{"formula": "trigonal Hg4Se3Te3Zn2", "sg": "P3m1", "case": "Cu_Zn center (next to 4 Se), 1 of 6 replaced", "xc": "GGA-PBEsol", "substitution energy E_sub [eV]": 1.3}
{"formula": "monoclinic AlCa2LaN", "sg": "P2/m", "case": "Fe_Al center, 1 of 6 replaced", "xc": "r²SCAN", "substitution energy E_sub [eV]": 2.2}
{"formula": "orthorhombic AsIn4N3", "sg": "Pmm2", "case": "Si_In center (next to 2 N), 1 of 16 replaced", "xc": "OFR2", "remark": "doubtful: it includes the strain energy of another functional's geometry", "substitution energy E_sub [eV]": -0.5}
{"formula": "orthorhombic AsSbTe3", "sg": "Pnma", "case": "Bi_Te center (next to 1 As and 2 Sb), 1 of 24 replaced", "xc": "PBEsol+D3(BJ)", "remark": "doubtful: it includes the strain energy of another functional's geometry", "substitution energy E_sub [eV]": 0.5}
{"formula": "La3GaO", "sg": "Pm-3m", "case": "Cl substituting for O, 1 in 8", "xc": "GGA-PBEsol", "substitution energy E_sub [eV]": 4.2}
{"formula": "monoclinic CdHg2SeTe2", "sg": "C2", "case": "Al_Cd center, 1 of 4 replaced", "xc": "vdW-DF-cx", "remark": "doubtful: it includes the strain energy of another functional's geometry", "substitution energy E_sub [eV]": -0.2}
{"formula": "orthorhombic NbPt2", "sg": "Immm", "case": "Ag_Nb center, 1 of 9 replaced", "xc": "PET-MAD-S 1.6 (machine-learned potential)", "substitution energy E_sub [eV]": 2.4}
{"formula": "tetragonal AsCu4Ge3La2", "sg": "P4mm", "case": "Zn_Ge center (site 1 of 3), 1 of 9 replaced", "xc": "GGA-PBEsol", "substitution energy E_sub [eV]": 0.8}